Zr replacing La in amorphous O₀.₆La₀.₄ (site-averaged) was studied in HSE (remark: this method failed its lab check; a learned potential made the glass; the carrier often lies away from the defect), where its transition level ε(0/+1) measured from the VBM equals 4.21 eV, its donor ionization energy (0/+1) equals 0.52 eV, its acceptor ionization energy (−1/0) equals 4.23 eV, its transition level ε(−1/0) measured down from the CBM equals 0.50 eV, its transition level ε(−1/+1) measured from the VBM equals 4.22 eV and its transition level ε(−1/+1) measured down from the CBM equals 0.51 eV. Within r2SCAN with HSE06's shift, amorphous As₁₈Se₄₄Te₃₈ (remark: a learned potential made the glass) is found to have a n (λ = 1550 nm) of 3.738. Within r2SCAN+rVV10, amorphous In₀.₅₄Sn₀.₄₆O₁.₇₃ (remark: a learned potential made the glass; this method failed its lab check; its conductivities tend to be low) is found to have a k_AF (T = 300 K) of 0.802 W/(m K) and a thermal diffusivity a (T = 300 K) of 0.326 mm²/s. Within r2SCAN+rVV10, amorphous Zn₀.₇₄Ge₀.₂₆O₁.₂₆ (remark: a learned potential made the glass) is found to have a vibrational specific heat (harmonic, T = 500 K) of 0.579 J/g·K and a vibrational specific heat (harmonic, T = 600 K) of 0.597 J/g·K. Ta on Hf's site in amorphous La2Hf2O7 (mean over sites) was studied in HSE (remark: this method missed its lab check; a learned potential made the glass; only 2 of 6 sites gave a value), where its vertical charge transition level above the VBM, charge 0 to -1 equals 5.41 eV and its vertical trap depth below the conduction band edge for q = 0 → -1 equals 0.02 eV. Within r2SCAN+rVV10, amorphous Mg₀.₃₉Al₀.₃₇Hf₀.₂₄O₁.₄₂₅ (remark: a learned potential made the glass; this method failed its lab check; its conductivities tend to be low) is found to have an Allen-Feldman thermal conductivity at 100 K of 0.425 W/(m K), an Allen-Feldman thermal conductivity at 150 K of 0.656 W/(m K), an Allen-Feldman thermal conductivity at 200 K of 0.832 W/(m K), an Allen-Feldman thermal conductivity at 250 K of 0.959 W/(m K), an Allen-Feldman thermal conductivity at 400 K of 1.17 W/(m K) and an Allen-Feldman thermal conductivity at 500 K of 1.23 W/(m K). amorphous C₀.₆₁N₀.₂₂Si₀.₁₇ (density 3.055 g/cm³) was studied in r2SCAN+rVV10 (remark: a learned potential made the glass), where its Young's modulus of elasticity equals 374.736 GPa, its ⟨CN⟩ equals 3.430, its avg. bond length equals 1.593 Å, its per-atom formation energy equals 0.102 eV/atom and its p equals 8.417 GPa. amorphous Hf₀.₅₇La₀.₄₃OxNy (N/(N+O) = 0.28) was studied in r2SCAN+rVV10 (remark: a learned potential made the glass; this method failed its lab check; its conductivities tend to be low), where its Allen-Feldman thermal conductivity at 100 K equals 0.394 W/(m K), its Allen-Feldman thermal conductivity at 150 K equals 0.520 W/(m K), its Allen-Feldman thermal conductivity at 200 K equals 0.610 W/(m K), its Allen-Feldman thermal conductivity at 250 K equals 0.673 W/(m K), its Allen-Feldman thermal conductivity at 400 K equals 0.770 W/(m K) and its Allen-Feldman thermal conductivity at 500 K equals 0.799 W/(m K).